Simulation summary

subsurface hydrogen occupying an interstitial position in Rh(100), least tightly bound of 6 adsorbed H per cell (10.4 per nm²), incorporated at its most favorable site up to 2.15 Å into the slab, with the others kept on the surface / rev-vdW-DF2 / h_H above the clean-surface top atomic plane -1.73 Å / minimum H–Rh interatomic distance 1.86 Å / shortest distance from this hydrogen atom to another hydrogen atom of the layer 3.08 Å / partial charge on H from Bader analysis -0.04 e
surface-bound atomic hydrogen on palladium (111), H coverage 15.1 atoms/nm² (9 per cell), most weakly bound adatom at its most stable site, the rest staying adsorbed / rev-vdW-DF2 / h_H above the clean-surface top atomic plane 0.93 Å / minimum H–Pd interatomic distance 1.81 Å / shortest distance from this hydrogen atom to another hydrogen atom of the layer 2.76 Å / partial charge on H from Bader analysis -0.05 e